DFT results

formula & space group & theory & result \\
\hline
Sc8Ag3AuHg2Al2 & Cm & DFT-r2SCAN & mean distance from Ag to its 14 nearest neighbours 3.170 Å; mean distance from Au to its 14 nearest neighbours 3.180 Å \\
AgAu3Al2 & Amm2 & DFT-PBEsol & mean distance from Ag to its 14 nearest neighbours 2.952 Å \\
Ag$_{3}$AuAl$_{2}$ & No. 38 & DFT-PBEsol & mean distance from Ag to its 14 nearest neighbours 2.944 Å \\